First-principles data

Crystal  Space group  System  Theory  Remark  Hole mass (harmonic mean over directions) [m_e]  measured
hexagonal lutetium phosphate (LuPO4)  No. 180  -  GGA-PBE  -  4.444  -
magnesium oxide (MgO)  -  +1.5% strain applied along the [111] axis  rSCAN  -  0.876  -
trigonal In2GaAl3N6  No. 157  +2.4% uniaxial deformation along [0001], cell otherwise fixed  RPBE  -  0.441  -
tetragonal titanium dioxide (TiO2)  No. 137  -  GGA-PBE  doubtful  1.259  TiO2 (anatase, I41/amd): hole mass = 0.8 m_e (298 K)